| Formula | Symmetry | Method | Result |
|---|---|---|---|
| Li2FeWO6 | P1 | r2SCAN+U | distance between the nearest iron and oxygen atoms 1.80 Å; distance between the nearest tungsten and oxygen atoms 1.82 Å; distance between the nearest lithium and oxygen atoms 1.98 Å |
| In$_2$AgSbTe$_2$ | Cmc2$_1$ | r2SCAN+rVV10 | distance between the nearest silver and antimony atoms 2.69 Å; distance between the nearest indium and antimony atoms 2.75 Å; distance between the nearest silver and tellurium atoms 2.81 Å |
| TaCoCa$_2$O$_6$ | P2$_1$/m | r2SCAN+U | distance between the nearest cobalt and oxygen atoms 1.96 Å; distance between the nearest tantalum and oxygen atoms 1.97 Å; distance between the nearest calcium and oxygen atoms 2.32 Å |
| InRu$_2$Y$_5$ | I4/mcm | r2SCAN | distance between the nearest yttrium and ruthenium atoms 2.83 Å; distance between the nearest yttrium and indium atoms 3.31 Å |
| CrV$_5$Si$_2$ | P-4m2 | r2SCAN | distance between nearest vanadium atoms 2.30 Å; distance between the nearest vanadium and chromium atoms 2.32 Å; distance between the nearest vanadium and silicon atoms 2.59 Å |
| Pd3Pt2Sb | Cmmm | r2SCAN | distance between nearest palladium atoms 2.77 Å; distance between the nearest platinum and antimony atoms 2.78 Å |
| In$_9$Ir$_4$La$_{11}$ | Cmmm | r2SCAN | distance between the nearest lanthanum and iridium atoms 2.84 Å; distance between the nearest iridium and indium atoms 3.01 Å; distance between the nearest lanthanum and indium atoms 3.35 Å |
| K2SnSi3O9 | P63/m | r2SCAN | distance between the nearest silicon and oxygen atoms 1.60 Å; distance between the nearest tin and oxygen atoms 2.04 Å; distance between the nearest potassium and oxygen atoms 2.78 Å |
| NbTa | Fd-3m | r2SCAN | distance between the nearest tantalum and niobium atoms 2.86 Å |
| Rb2NaAmCl6 | C2/m | r2SCAN+rVV10 | distance between the nearest americium and chlorine atoms 2.69 Å; distance between the nearest sodium and chlorine atoms 2.72 Å; distance between the nearest rubidium and chlorine atoms 3.25 Å |
| UAuHgTe$_3$ | Cmcm | r2SCAN+rVV10 | distance between the nearest gold and tellurium atoms 2.73 Å; distance between the nearest uranium and tellurium atoms 3.07 Å; distance between the nearest mercury and tellurium atoms 3.13 Å |
| Sn$_2$Cu$_5$Ti | P4/mmm | r2SCAN | distance between nearest copper atoms 2.63 Å; distance between the nearest copper and tin atoms 2.63 Å; distance between the nearest titanium and copper atoms 2.74 Å |
| Ga$_2$Ni$_2$YLa | P-3m1 | r2SCAN | distance between the nearest nickel and gallium atoms 2.46 Å; distance between the nearest yttrium and nickel atoms 2.98 Å; distance between the nearest lanthanum and gallium atoms 3.23 Å |
| Zn$_2$Ag$_3$ | I4/mmm | r2SCAN | distance between the nearest silver and zinc atoms 2.72 Å |
| IrH$_2$Cl$_6$ | C2/c | r2SCAN+rVV10 | distance between the nearest hydrogen and chlorine atoms 1.30 Å; distance between the nearest iridium and chlorine atoms 2.26 Å |
| KBa4Np3O12 | Im-3m | r2SCAN | distance between the nearest neptunium and oxygen atoms 1.97 Å; distance between the nearest potassium and oxygen atoms 2.46 Å; distance between the nearest barium and oxygen atoms 3.13 Å |